Task: estimate the DLPNO-CCSD(T)/CBS//B3LYP-D4 plus ωB97M-V/SMD solvation result for the reaction SiF3(Si(GeH3)2(SiH3)) + H2O2 → SiF3(OSi(GeH3)2(SiH3)) + H2O in water (un-ionized molecules at 1 M in pure water, without explicit solvation) (remark: checked against only a few measurements).
Answer: free-energy change ΔG from reactants to products at 25 °C -513.4 kJ/mol

Task: estimate the ωB97M-V/SMD//B3LYP-D4 result for the aqueous reaction HOOCCOOH + W(O)2(OH)(OW(O)2(OH)) → W(O)2(OH)(OC(O)(C(O)(OH))) + W(O)2(OH)2 (un-ionized molecules at 1 M in pure water, without explicit solvation) (remark: checked against only a few measurements).
Answer: free-energy change ΔG from reactants to products at 25 °C 33.6 kJ/mol and Eel(products) − Eel(reactants) 37.4 kJ/mol

Task: estimate the DLPNO-CCSD(T)/CBS//B3LYP-D4 plus ωB97M-V/SMD solvation result for the aqueous reaction C6H16Si4 (SMILES C1[SiH]2C[SiH]3C[SiH]1C[SiH](C2)C3) + HF → C6H17FSi4 (SMILES C[SiH]1C[SiH]2C[SiH](F)C[SiH](C1)C2) (un-ionized molecules at 1 M in pure water, without explicit solvation) (remark: checked against only a few measurements; the continuum hydrates HF too weakly).
Answer: free-energy change ΔG from reactants to products at 25 °C -93.7 kJ/mol

Task: estimate the r2SCAN-D4/SMD//B3LYP-D4 result for the reaction of SiF3(N(SiH3)2) with CH3COOH in water to give SiF3(OC(O)(CH3)) and SiH3(NHSiH3) (un-ionized molecules at 1 M in pure water, without explicit solvation) (remark: checked against only a few measurements).
Answer: free-energy change ΔG from reactants to products at 25 °C -1.6 kJ/mol